crystal & symmetry & method & bulk modulus K [GPa] \\
\hline
La3Cu2Sn3 & Cmcm & r2SCAN & 66 \\
Cu$_{2}$ZnSiTe$_{3}$S & P1, no. 1 & r²SCAN+rVV10 & 65 \\
Cr3SiB4 & Pmmm & PBEsol & 296 \\
Ag$_{2}$HgSnTeS$_{3}$ & Cm, no. 8 & r²SCAN+rVV10 & 46 \\